Calculated properties

| Formula | Symmetry | System | Functional | Remark | Result |
|---|---|---|---|---|---|
| CuNiO2 | C2/m | (100) surface, 12.1 Å film | HSE06 | doubtful: this k-mesh is coarse for a metal | electron affinity 3.2 eV |
| ScGaIn₂N₄ | Pm | - | LDA | doubtful: it includes the strain energy of another functional's geometry | formation energy -0.7 eV/atom |
| NbAu₂ | P6/mmm | Ag substitutional on Nb, 1 in 9 | OFR2 | doubtful: it includes the strain energy of another functional's geometry | substitution energy 1.3 eV |
| SrAu₃ | R3̄m | (112̄0) surface, 11.7 Å film | r²SCAN | - | density of states within about 0.2 eV of the Fermi level 0.307 states/eV per atom |
| Ba₄As₂ClI | P2/m | neutral vacant Cl site, 32-atom cell, from the pure elements | r²SCAN | - | formation energy 4.7 eV |
| Sc₄CuTe | P2₁/m | Se substitutional on Te, 1 in 4 | r²SCAN | - | substitution energy -0.6 eV |
| Hf₃Zr₂S₂Se₈ | Cm | 2D form, 2 layers | r²SCAN+D3(BJ) | doubtful | mean electron effective mass 0.40 m_e |
| Pd₂GeO₆ | C2/m | 2D form, 2 layers | rVV10 | - | cleavage energy 0.5 J/m2 |
| Rb₂KAu₃Bi₂ | R3̄m | neutral interstitial Au, 32-atom cell, from the pure elements | HSE06 | doubtful: it includes the strain energy of another functional's geometry | formation energy 1.5 eV |
| ordered Ge₀.₁₂₅Si₀.₈₇₅ | R3m | - | HSE06 | - | calculated widest gap near the Fermi level 1.080 eV; calculated gap between filled and empty levels 1.080 eV |
| Mg₃Y₂Co₂ | Cmmm | - | PBEsol | - | formation energy -0.1 eV/atom |
| K₄TlInCl₆ | C2/m | - | HSE06 | - | shear modulus (Hill average) 8.43 GPa; Young's modulus (Hill average) 21.83 GPa; energy of mixing from K2TlCl3 and K2InCl3 in the Immm structure -0.006 meV/atom; Poisson's ratio (Hill average) 0.295; longitudinal speed of sound in a polycrystal 3.153 km/s; transverse speed of sound in a polycrystal 1.701 km/s |
| HfZr₂Fe₆Al₃ | Immm | - | r²SCAN | doubtful | highest zone-centre vibration of the computed cell 296.6 cm⁻¹ |
| InGaAsSb | P3m1 | (112̄0) surface, 6.5 Å film | MACE-MPA-0 (machine-learned potential) | - | surface energy 0.4 J/m2 |
| SnSi3C2Ge2 | C2 | neutral Ge vacancy, 32-atom cell, from the pure elements | HSE06 | doubtful: it includes the strain energy of another functional's geometry | formation energy 2.5 eV |
| CrMoCN | P3̄m1 | (112̄0) surface, 4.1 Å film | PBEsol | - | density of states within about 0.2 eV of the Fermi level 0.798 states/eV per atom |
| Al₃GaP₂As₂ | I4/mmm | - | GFN1-xTB (tight binding) | - | shear modulus (Hill average) 38.53 GPa; Young's modulus (Hill average) 100.4 GPa; energy of mixing from Al2PAs and Ga2PAs in the P4/mmm structure -31.48 meV/atom; Poisson's ratio (Hill average) 0.303; longitudinal speed of sound in a polycrystal 5.580 km/s; transverse speed of sound in a polycrystal 2.968 km/s |
| ordered CdS₀.₂₅Se₀.₇₅ | C2/m | (010) surface, 7.9 Å film | PBEsol | - | ionization energy 5.1 eV |
| V12Ga3Sn | Pmmm | neutral V vacancy (site 4 of 5), 32-atom cell | HSE06 | - | density of states within about 0.4 eV of the Fermi level 0.884 states/eV per atom |
| ZrSnPt2S8 | P3m1 | neutral S vacancy (site 5 of 8), 36-atom cell, from the pure elements | r²SCAN+rVV10 | - | formation energy 2.2 eV |
| Sr₂Zn₂In₃Ga₃ | C2 | - | PBEsol | - | volume 23 Å³/atom |
| Mg2Mo4Ni5Rh | I4/mmm | - | MACE-MPA-0 (machine-learned potential) | - | shear modulus (Hill average) 74.20 GPa; Young's modulus (Hill average) 192.0 GPa; highest zone-centre vibration of the computed cell 347.1 cm⁻¹; energy of mixing from MgMo2Rh3 and MgMo2Ni3 in the P4/mmm structure 12.18 meV/atom; Poisson's ratio (Hill average) 0.294; longitudinal speed of sound in a polycrystal 5.477 km/s |
| Ca₃MgTi₄O₁₂ | Pm | - | PBEsol | doubtful: the cell and its end members may not have kept one structure | energy of mixing from CaTiO3 and MgTiO3 in the Pnma structure 13.49 meV/atom |
| MgHfNi₂Bi₂ | I4̄2d | (110) surface, 6.5 Å film | HSE06 | doubtful: it includes the strain energy of another functional's geometry | surface energy 1.3 J/m2 |
| β-silver gallium oxide | - | Cd substitutional on Ga, 1 in 8 | r²SCAN | - | largest spin moment on one atom 0.131 μB |
| WMo2VSe8 | P3m1 | - | r²SCAN+rVV10 | - | lattice constant a 3.310 Å; lattice constant c 26.09 Å |
| ordered Ba₀.₅Sr₀.₅ | - | (101̄0) thin film, about 11 Å thick, with Ca for the outermost Ba | rMS-RPBEl | - | density of states within about 0.2 eV of the Fermi level 1.387 states/eV per atom |
| Y₂TiPt₃Al₄ | P4̄m2 | neutral Y on the Pt site (5-fold site), 30-atom cell, from the pure elements | PET-OMat-S (machine-learned potential) | - | formation energy 4.3 eV |
| Fe₃PdNi₄ | Pmma | Ru substitutional on Fe (site 3 of 3), 1 in 12 | r²SCAN | - | density of states within about 0.4 eV of the Fermi level 0.668 states/eV per atom; spin polarisation near the Fermi level -55.08 %; net spin moment of the cell 47.09 μB; largest spin moment on one atom 3.191 μB |
| Ag₂HgGeSeTe₃ | Cm | - | HSE06 | doubtful: it includes the strain energy of another functional's geometry | formation energy -0.2 eV/atom |
| LaCo₂Zn₅ | Immm | (010) surface, 7.2 Å film | PBEsol | doubtful | density of states within about 0.2 eV of the Fermi level 0.598 states/eV per atom |
| Ba₂Mg₃Al | R3̄m | neutral vacant Al site, 24-atom cell | MS1 | - | density of states within about 0.4 eV of the Fermi level 0.797 states/eV per atom |